Formula	Space group	Case	Theory	Remark	Surface energy [J/m²]
(110) M-fergusonite LuNbO4 surface	-	9.3 Å slab	DFT-PBEsol	-	1.1
(101) SrRuPF surface	P4/nmm	14.5 Å slab	DFT-r2SCAN	-	1.2
(111) Sc6Sn2O surface	Fm-3m	20.5 Å slab	DFT (LDA)	doubtful: it includes the strain energy of another functional's geometry	1.5
(010) MgCd2STe2 surface	Cm	11.0 Å slab	DFT-PBEsol	-	0.3